{"formula": "Al₂Ga₂PbBaSe₈", "sg": "P422, #89", "xc": "optB88-vdW", "highest zone-centre vibration of the computed cell [cm⁻¹]": 376.7, "energy of mixing from PbGaAlSe4 and BaGaAlSe4 in the P4/nbm structure [meV/atom]": 1.731}
{"formula": "SnBa₂S₄", "sg": "P2₁/m, #11", "xc": "PET-OMat-S (machine-learned potential)", "highest zone-centre vibration of the computed cell [cm⁻¹]": 352.3}
{"formula": "Cd₃BeSe₄", "sg": "P-43m, #215", "xc": "r2SCAN meta-GGA", "highest zone-centre vibration of the computed cell [cm⁻¹]": 416.4, "energy of mixing from BeSe and CdSe in the F-43m structure [meV/atom]": 40.87}
{"formula": "Sr2ZnBi2", "sg": "Cmc21", "xc": "SevenNet-l3i5+D3(BJ) (machine-learned potential)", "remark": "doubtful: it relaxed to a cell whose proportions differ from the given one's by over 8%", "highest zone-centre vibration of the computed cell [cm⁻¹]": 141.4}
{"formula": "Tl2SBr5Cl", "sg": "I4mm", "xc": "DFT-LDA", "highest zone-centre vibration of the computed cell [cm⁻¹]": 320.1}
{"formula": "SiC (silicon carbide)", "sg": "C2/m, #12", "xc": "DFT (PBEsol)", "highest zone-centre vibration of the computed cell [cm⁻¹]": 948.4}
{"formula": "ZnHf", "sg": "Pm-3m, #221", "xc": "SevenNet-l3i5 (machine-learned potential)", "highest zone-centre vibration of the computed cell [cm⁻¹]": 169.4}
{"formula": "vacancy-ordered double perovskite cesium hexachlorotitanate", "xc": "DFT (PBEsol)", "highest zone-centre vibration of the computed cell [cm⁻¹]": 325.4}
{"formula": "Y₂AsN", "sg": "P4/mmm, #123", "xc": "DFT (PBEsol)", "highest zone-centre vibration of the computed cell [cm⁻¹]": 294.5}
{"formula": "PbHfO₄", "sg": "I4₁md, #109", "xc": "DFT (PBEsol)", "highest zone-centre vibration of the computed cell [cm⁻¹]": 730.1}
{"formula": "CuCdGaSe3", "sg": "Cm", "xc": "r2SCAN meta-GGA", "highest zone-centre vibration of the computed cell [cm⁻¹]": 260.9}
{"formula": "MgO", "sg": "P42/mnm", "xc": "DFT-LDA", "highest zone-centre vibration of the computed cell [cm⁻¹]": 624.6}
{"formula": "AlCoCaSr", "sg": "Cm, #8", "xc": "SevenNet-0 (machine-learned potential)", "highest zone-centre vibration of the computed cell [cm⁻¹]": 296.4}
{"formula": "Sn₆As₅P", "sg": "Cm, #8", "xc": "r2SCAN+rVV10", "highest zone-centre vibration of the computed cell [cm⁻¹]": 301.3, "energy of mixing from SnP and SnAs in the C2/m structure [meV/atom]": 1.695}
{"formula": "RhScS", "sg": "F-43m, #216", "xc": "DFT (PBEsol)", "highest zone-centre vibration of the computed cell [cm⁻¹]": 300.6}
{"formula": "ordered Lu₂Te₁.₅S₁.₅", "sg": "Pm, #6", "xc": "HSE06 hybrid DFT", "highest zone-centre vibration of the computed cell [cm⁻¹]": 294.8}
{"formula": "Sn3GeTe4", "sg": "Pm-3m", "xc": "DFT (PBEsol)", "highest zone-centre vibration of the computed cell [cm⁻¹]": 99.98}
{"formula": "TiHfZnMgN₄", "sg": "P2/m, #10", "xc": "r2SCAN meta-GGA", "highest zone-centre vibration of the computed cell [cm⁻¹]": 702.7}
{"formula": "GaAgZr", "sg": "Amm2, #38", "xc": "SevenNet-l3i5 (machine-learned potential)", "highest zone-centre vibration of the computed cell [cm⁻¹]": 199.2}
{"formula": "Mg₂Ca₂Si₃Ge₃", "sg": "Pm, #6", "xc": "DFT (PBEsol)", "highest zone-centre vibration of the computed cell [cm⁻¹]": 388.0, "energy of mixing from CaMgSi3 and CaMgGe3 in the Pmn21 structure [meV/atom]": -27.85}
{"formula": "Se", "sg": "C2221", "xc": "HSE06+D3", "highest zone-centre vibration of the computed cell [cm⁻¹]": 303.6}
{"formula": "MgCs₂I₄", "sg": "I4/mmm, #139", "xc": "PBEsol+D3(BJ)", "highest zone-centre vibration of the computed cell [cm⁻¹]": 227.1}
{"formula": "ZnSn₃SeTe₃", "sg": "Amm2, #38", "xc": "r2SCAN meta-GGA", "highest zone-centre vibration of the computed cell [cm⁻¹]": 160.0}
{"formula": "RbHgBiCl6", "sg": "P312", "xc": "r2SCAN meta-GGA", "highest zone-centre vibration of the computed cell [cm⁻¹]": 246.6}
{"formula": "InCdPd₁₀", "sg": "C2/m, #12", "xc": "HSE06 hybrid DFT", "highest zone-centre vibration of the computed cell [cm⁻¹]": 209.8, "energy of mixing from Pd5In and Pd5Cd in the Cmmm structure [meV/atom]": -2.792}
{"formula": "Cs2NaInBr5Cl", "sg": "I4mm", "xc": "r2SCAN meta-GGA", "highest zone-centre vibration of the computed cell [cm⁻¹]": 242.3, "energy of mixing from Cs2NaInCl6 and Cs2NaInBr6 in the Fm-3m structure [meV/atom]": 2.265}
{"formula": "zinc-blende ScN", "sg": "F-43m", "xc": "DFT (PBEsol)", "highest zone-centre vibration of the computed cell [cm⁻¹]": 601.7}
{"formula": "RhLi₃O₄", "sg": "Cmmm, #65", "case": "ε_biax = +2% in the (010) plane", "xc": "DFT (PBEsol)", "highest zone-centre vibration of the computed cell [cm⁻¹]": 662.8, "largest spin moment on one atom [μB]": 0.838, "energy relative to the unstrained cell [meV/atom]": 3.522, "mean in-plane stress, positive in tension [GPa]": 3.121}
{"formula": "NaH₂N", "sg": "Pmmn, #59", "xc": "r2SCAN+D4", "highest zone-centre vibration of the computed cell [cm⁻¹]": 3455}
{"formula": "Ti₂HfC₂", "sg": "Immm, #71", "xc": "PET-OMat-S (machine-learned potential)", "highest zone-centre vibration of the computed cell [cm⁻¹]": 626.6}
{"formula": "Cu₄Pd₃Zn", "sg": "Im-3m, #229", "xc": "PET-OMat-S (machine-learned potential)", "highest zone-centre vibration of the computed cell [cm⁻¹]": 238.2}
{"formula": "ordered Sn₀.₅Si₀.₅", "sg": "Cm, #8", "xc": "GFN1-xTB (tight binding)", "highest zone-centre vibration of the computed cell [cm⁻¹]": 504.5}